| crystal | case | functional | bond length from Mn to the ligand's alcohol O [Å] | shortest bond length from Mn to the ligand's carboxyl O [Å] | longest bond length from Mn to the ligand's carboxyl O [Å] | shortest bond length from Mn to water [Å] | longest bond length from Mn to water [Å] |
|---|---|---|---|---|---|---|---|
| [Mn(C<sub>4</sub>H<sub>3</sub>O<sub>6</sub>)(H<sub>2</sub>O)<sub>3</sub>]− in water | octahedral, sextet, ligand bound by 1 alcohol O and 2 carboxyl O, protonated at alcohol O; ligand, in any protonation state: L-tartrate | B3LYP-D4/C-PCM with no outer waters | 2.057 | 2.209 | 2.214 | 2.261 | 2.273 |